Within DFT-PBEsol, CdZnAl4O8 (space group #160) is found to have a VRH shear modulus G of 71.73 GPa, a polycrystalline Young's modulus (Hill) of 191.0 GPa, a C11 of 303.7 GPa, a C12 of 125.2 GPa, a C13 of 128.0 GPa and a C33 of 330.9 GPa.
Within PET-OMAD-S (machine-learned potential), Be4IrIn (space group F-43m) is found to have a VRH shear modulus G of 97.32 GPa, a polycrystalline Young's modulus (Hill) of 242.9 GPa, a C11 of 294.3 GPa, a C12 of 93.91 GPa, a C44 of 95.44 GPa and a Poisson's ratio (Hill) of 0.248.